Tl2AgICl4 (P2/m) by r2SCAN+rVV10 -> nearest neighbours (Ag–Cl) 2.39 Å, nearest neighbours (I–Cl) 2.56 Å, nearest neighbours (Tl–Cl) 3.04 Å
NiMn2Fe3(PO4)6 (P1) by r2SCAN+U -> magnetisation 0.38 T
C22H38F6MnN8O4P (P-1) by r2SCAN+rVV10 -> effective density of valence states at 300 K 6.9e+20 per cm³, distance to the next valence band of its spin 0.31 eV, distance to the valence top of the other spin 0.33 eV
Ti2CBi (P63/mmc) by r²SCAN -> unscreened plasma energy of free electrons 5.09 eV, least unscreened plasma energy over polarisations 3.02 eV, lowest plasmon 16.06 eV, plasmonic quality −ε1/ε2 at 633 nm 0.15, sunlight absorbed by an opaque piece 41 %, daylight through a 10 nm film 29 %
Ag2PbGeSe4 (I222) by r2SCAN+rVV10 -> electrons per atom (filled shells, Ag 4d) 9.8, band centre from the valence band top (filled shells, Ag 4d) -4.64 eV, electrons per atom (filled shells, Pb 6s) 2.0, band centre from the valence band top (filled shells, Pb 6s) -9.01 eV, electrons per atom (filled shells, Pb 6p) 1.5, electrons per atom (filled shells, Ge 4s) 1.3
MgTi4O8 (F-43m) by r2SCAN+U -> gap slope with pressure -27.1 meV/GPa, theoretical gap slope with log volume 3.42 eV, theoretical least direct gap slope with log volume 2.12 eV, log moment slope with log volume 0.48, hydrostatic bulk modulus 126 GPa
Y2CuAg (P4/mmm) by r²SCAN -> field gradient Vzz (Ag) 0.36 ×10²¹ V/m², field gradient's asymmetry (Ag) 0.00
CdSbO2Cl (P21/m) by r2SCAN shifted to the HSE06 gap -> onset of direct absorption at 1 per μm 3.65 eV, theoretical onset above band gap 0.16 eV, onset of direct absorption at 10 per μm 4.90 eV, direct absorption at 589 nm 0.00 per μm, efficiency of an ideal solar cell 0.5 μm thick by direct absorption 0.7 %
Pd5AuIn3 (P63/mcm) by r²SCAN -> volume 17.0 Å³ per atom
Tl5InCl6 (C2/m) by r2SCAN+rVV10 -> mean Bader charge (Tl) 0.73 e, mean Bader charge (In) 0.79 e, mean Bader charge (Cl) -0.74 e
ScPd4Ga (C2/m) by r²SCAN -> absorption of a small sphere in water (400 to 700 nm) 17 μm²/μm³, absorption of a small sphere in water (700 to 1350 nm) 5.8 μm²/μm³
Ca3SbN (P63/mmc) by HSE06 -> theoretical least direct gap 1.51 eV, theoretical band gap with spin-orbit coupling 1.20 eV, theoretical least direct gap with spin-orbit coupling 1.45 eV